First-principles data

With rev-vdW-DF2, we obtain for an ordered monolayer of the thiol C12H10S (R-SH → RS* + ½ H2, R = biphenyl-4-yl) on pristine TiN(100) (coverage 4.48 molecules nm⁻², 2 per surface cell) (remark: not checked against measurements) an average reaction energy per adsorbate (uncoated surface and gas as reference, negative = favourable) of -1.68 eV, an area-normalized reaction energy with respect to the uncoated substrate and the vapor (negative values favorable) of -7.5 eV/nm² and a bare-substrate work function of 3.19 eV.

With optB88-vdW on rev-vdW-DF2 geometries, we obtain for an ordered monolayer of the phosphonic acid C6H7O3P (R-PO(OH)2 → RPO3H* + ½ H2, R = phenyl) on bare Cu(100) (3.94 molecules per nm², 2 per cell) (remark: not checked against measurements) an average reaction energy per adsorbate (uncoated surface and gas as reference, negative = favourable) of -2.29 eV.

With r2SCAN+rVV10 on rev-vdW-DF2 geometries, we obtain for an ordered monolayer of the alkyne C12H5F17 (R-C≡CH → RCC* + ½ H2, R = 1H,1H,2H,2H-perfluorodecyl) on unmodified tungsten (110) (coverage 2.36 molecules nm⁻², 1 per surface cell) (remark: not checked against measurements) an average reaction energy per adsorbate (uncoated surface and gas as reference, negative = favourable) of -4.96 eV and a bare-substrate work function of 5.02 eV.

With optB88-vdW on rev-vdW-DF2 geometries, we obtain for an ordered monolayer of the thiol C18H38S (R-SH → RS* + H*, R = octadecyl, H* on a surface anion) on bare (-111)-oriented monoclinic HfO2 surface (coverage 2.29 molecules nm⁻², 1 per surface cell) (remark: not checked against measurements) an average reaction energy per adsorbate (uncoated surface and gas as reference, negative = favourable) of -3.63 eV.

With optB88-vdW on rev-vdW-DF2 geometries, we obtain for an ordered monolayer of the sulfonic acid C12H26O3S (R-SO3H → RSO3* + ½ H2, R = dodecyl) on bare Co(0001) (3.17 molecules per nm², 1 per cell) (remark: not checked against measurements) an average reaction energy per adsorbate (uncoated surface and gas as reference, negative = favourable) of -2.65 eV.

With BEEF-vdW on rev-vdW-DF2 geometries, we obtain for an ordered monolayer of the sulfonic acid C4H10O3S (R-SO3H → RSO3* + H*, R = butyl, H* on a surface anion) on clean (101) facet of anatase-phase TiO2 (coverage 2.58 molecules nm⁻², 1 per surface cell) (remark: not checked against measurements) an average reaction energy per adsorbate (uncoated surface and gas as reference, negative = favourable) of -1.60 eV.

With rev-vdW-DF2, we obtain for an ordered monolayer of the sulfonic acid C18H38O3S (R-SO3H → RSO3* + H*, R = octadecyl, H* on a surface anion) on bare α-Al2O3(0001) (3.41 molecules per nm², 2 per cell) (remark: not checked against measurements) an average reaction energy per adsorbate (uncoated surface and gas as reference, negative = favourable) of -4.36 eV and an area-normalized reaction energy with respect to the uncoated substrate and the vapor (negative values favorable) of -14.8 eV/nm².

With r2SCAN+rVV10 on rev-vdW-DF2 geometries, we obtain for an ordered monolayer of the carboxylic acid C19H38O2 (R-COOH → RCOO* + ½ H2, R = octadecyl) on unmodified molybdenum (110) (coverage 4.77 molecules nm⁻², 1 per surface cell) (remark: not checked against measurements; a carboxylate has bent over, and binds through its carbon too) an average reaction energy per adsorbate (uncoated surface and gas as reference, negative = favourable) of -3.83 eV.